Simulation summary

bare Ru(0001) surface, (cyclopentadienyl)tris(dimethylamido)hafnium adsorbed on a full inhibitor layer of benzenethiol (bound by PhSH → C6H5S* + ½ H2; 1.9 per nm²), 1.57 nm² slab cell, gas phase at 10 Pa by transition-state theory on r2SCAN+rVV10 (remark: not checked against measurements; with estimated vibrations) => log10 of the equilibrium fractional coverage of the molecular (non-dissociated) precursor state at 250 °C, ignoring its reactions -7.3
Ge(100)-(2×1) with H-Ge-Ge-H surface dimers (one H per dimer atom), reaction HfCl4 → HfCl3* + Cl*, 1.28 nm² slab cell, gas phase at 10 Pa by transition-state theory on r2SCAN+rVV10 (remark: this method missed its lab check on sticking probabilities; with estimated vibrations) => log10 of the first-order pre-exponential factor for reaction of the adsorbed species in s⁻¹ at 250 °C 12.2, log10(k/s⁻¹) from the adsorbed state at 250 °C -4.5
amorphous HfO2 with 6.7 F per nm², reaction C4H9S* → C4H8 + S* + H* at a full inhibitor layer of butanethiol (bound by BuSH + F* → C4H9S* + HF; 4.2 per nm²), 1.19 nm² cell by transition-state theory on rev-vdW-DF2//r2SCAN+rVV10 (remark: r2SCAN+rVV10 missed its lab check on layers' densities and losses; one patch of a glass that a learned potential made; the loss may only thin the layer; the slab has a lower form) => base-10 logarithm of the per-site net rate in s⁻¹ at 150 °C, assuming no competing reactions -11.2, base-10 logarithm of the per-site net rate in s⁻¹ at 250 °C, assuming no competing reactions -6.5, base-10 logarithm of the per-site net rate in s⁻¹ at 350 °C, assuming no competing reactions -3.4, base-10 logarithm of the per-site net rate in s⁻¹ at 450 °C, assuming no competing reactions -1.1
bare Cu(111) surface, bis(ethylcyclopentadienyl)ruthenium adsorbed on a full inhibitor layer of octylphosphonic acid (bound by OctPO3H2 → PC8H18O3* + ½ H2; 5.4 per nm²), less one molecule per cell,, A = 1.48 nm² per cell by transition-state theory on optB88-vdW//r2SCAN+rVV10 (remark: not checked against measurements; the reference layer relaxed to a lower form; with estimated vibrations) => lg(k_des/s⁻¹), molecular desorption, T = 150 °C 11.8
bare TiN(100) surface, reaction Ru(tmm)(CO)3 → Ru(tmm)(CO)2* + CO* (Ru(tmm)(CO)3 = tricarbonyl(trimethylenemethane)ruthenium) at a full inhibitor layer of methanesulfonic acid (bound by MeSO3H → CH3SO3* + ½ H2; 5.6 per nm²), less one molecule per cell,, 1.78 nm² slab cell, gas phase at 10 Pa by transition-state theory on r2SCAN+rVV10 (remark: not checked against measurements; its electronic state is in doubt; the product can fall back, so it assumes a further step that takes 1 s; with estimated vibrations) => base-10 logarithm of the per-site net rate in s⁻¹ at 150 °C, assuming no competing reactions -15.7, base-10 logarithm of the per-site net rate in s⁻¹ at 250 °C, assuming no competing reactions -15.1, base-10 logarithm of the per-site net rate in s⁻¹ at 350 °C, assuming no competing reactions -14.8
bare W(110) surface, HfCl4 adsorbed on a full inhibitor layer of 1-octanethiol (bound by OctSH → C8H17S* + ½ H2; 6.1 per nm²), less one molecule per cell,, A = 1.48 nm² per cell by rev-vdW-DF2//r2SCAN+rVV10 (remark: not checked against measurements) => adsorption energy of the intact molecule, negative when bound -0.22 eV
amorphous SiO2 with 4.1 OH per nm², reaction [C7H5O2]* + MoCl5 → Cl* + [C7H5O2]MoCl4 at a full inhibitor layer of benzoic acid (bound by PhCOOH + OH* → C7H5O2* + H2O; 3.4 per nm²), 1.45 nm² cell, gas at 10 Pa by transition-state theory on HSE06-D3(BJ)//r2SCAN+rVV10 (remark: not checked against measurements; one patch of a glass that a learned potential made; the slab has a lower form; with estimated vibrations) => Arrhenius activation energy for reaction from the adsorbed state (400 °C) 2.28 eV, log10(k/s⁻¹) from the adsorbed state at 400 °C -4.9, log10(k_rev/s⁻¹) at 400 °C -6.1, Arrhenius activation energy of the gaseous product's desorption step, 400 °C 1.01 eV, log10 k_des (k_des in s⁻¹) for the gaseous product at 400 °C 11.0, decadic logarithm of the reaction probability per incident molecule at 400 °C -16.3
amorphous WO3 with 4.1 OH per nm² (a model of tungsten's native oxide), reaction O-H* + MoCl5 → O-MoCl4* + HCl at a full inhibitor layer of trimethoxy(propyl)silane (bound by Si(nPr)(OMe)3 + H* → SiC5H13O2* + CH4O; 2.0 per nm²), 1.46 nm² cell, gas at 10 Pa by transition-state theory on r2SCAN+rVV10 (remark: not checked against measurements; a surface atom is drawn up, over an unknown barrier; one patch of a glass that a learned potential made; with estimated vibrations) => Arrhenius activation energy of the gaseous product's desorption step, 400 °C 0.58 eV, log10(A_des / s⁻¹) for the gaseous product at 400 °C 14.7, log10 k_des (k_des in s⁻¹) for the gaseous product at 400 °C 10.3
NH₂- and H-passivated Si(100)-(2×1) with one of each on every dimer and the NH₂ groups lined up on a single side of the row, reaction Ru(tmm)(CO)3 → Ru(tmm)(CO)2* + CO (Ru(tmm)(CO)3 = tricarbonyl(trimethylenemethane)ruthenium) at a full inhibitor layer of butanethiol (bound by BuSH + NH2* → C4H9S* + NH3; 3.4 per nm²), less one molecule per cell,, A = 1.18 nm² per cell by optB88-vdW//r2SCAN+rVV10 (remark: not checked against measurements) => ΔE_rxn (separated reactants → adsorbed products) 0.84 eV
model Ru native oxide: disordered RuO₂ overlayer on Ru(0001), 3.8 OH per nm², reaction O-H* + HfCpCl3 → O-HfCl3* + CpH (HfCpCl3 = trichloro(cyclopentadienyl)hafnium), 1.57 nm² slab cell, gas phase at 10 Pa by transition-state theory on optB88-vdW//r2SCAN+rVV10 (remark: r2SCAN+rVV10 missed its lab check on sticking probabilities; a structure isn't fully relaxed; includes a change of the surface's moments; its electronic state is in doubt; one patch of a glass that a learned potential made) => base-10 logarithm of the per-site net rate in s⁻¹ at 150 °C, assuming no competing reactions 2.8, base-10 logarithm of the per-site net rate in s⁻¹ at 250 °C, assuming no competing reactions 4.0, base-10 logarithm of the per-site net rate in s⁻¹ at 350 °C, assuming no competing reactions 4.0, base-10 logarithm of the per-site net rate in s⁻¹ at 450 °C, assuming no competing reactions 4.0
OH-terminated wz-CoO(0001), 5.7 bridge-bonded OH per nm², a model for cobalt's native oxide, reaction Mo(C6H6)2 → Mo(C6H6)* + C6H6, A = 1.40 nm² per cell by HSE06-D3(BJ)//r2SCAN+rVV10 (remark: r2SCAN+rVV10 missed its lab check on barriers; a lower path may exist; a structure isn't fully relaxed) => ΔE_TS (vs. separated reactants) 0.31 eV
OH-terminated amorphous Al₂O₃ (7.2 OH nm⁻²), reaction [C5H7O2]* + Hf(NMe2)4 → NMe2* + [C5H7O2]Hf(NMe2)3* (Hf(NMe2)4 = tetrakis(dimethylamido)hafnium) at a full inhibitor layer of acetylacetone (enol) (bound by Hacac + OH* → C5H7O2* + H2O; 3.6 per nm²), 1.11 nm² slab cell, gas phase at 10 Pa by transition-state theory on optB88-vdW//r2SCAN+rVV10 (remark: not checked against measurements; from a constrained structure, not a true saddle; one patch of a glass that a learned potential made; the slab has a lower form; the top may be a constrained point on the way into the layer; with estimated vibrations) => log10(k/s⁻¹) from the adsorbed state at 250 °C -8.5
amorphous Si3N4 with 4.3 F and 4.3 NH per nm², reaction F* + Hf(OtBu)4 → OtBu* + HfF(OtBu)3 (Hf(OtBu)4 = tetrakis(tert-butoxo)hafnium), 1.16 nm² cell, gas at 10 Pa by transition-state theory on HSE06-D3(BJ)//r2SCAN+rVV10 (remark: r2SCAN+rVV10 missed its lab check on sticking probabilities; crowded by its periodic images; its edge-sharing tetrahedra may be unusually reactive; one patch of a glass that a learned potential made; the slab has a lower form; with estimated vibrations) => log10(k/s⁻¹) from the adsorbed state at 250 °C -1.3
fully H-covered 4H-SiC(0001) with one adatom on each top Si site, reaction Si-H* + HfCp(NMe2)3 → Si-Hf(C5H5)(NMe2)2* + HNMe2 (HfCp(NMe2)3 = (cyclopentadienyl)tris(dimethylamido)hafnium), A = 0.98 nm² per cell by ωB97M-V//r2SCAN+rVV10 (remark: not checked against measurements; on the hexagonally stacked one of this polytype's two terraces) => ΔE, separated reactants → separated products 0.64 eV